{"compound": "La2CoPtGe4", "space_group": "Amm2", "method": "r2SCAN", "unit-cell edge length a [Å]": 4.338, "cell length b [Å]": 4.359, "c-axis lattice parameter [Å]": 17.05, "ρ [g/cm³]": 8.470, "mean nearest-neighbour (NN) spacing [Å]": 2.604, "shortest interatomic distance [Å]": 2.315}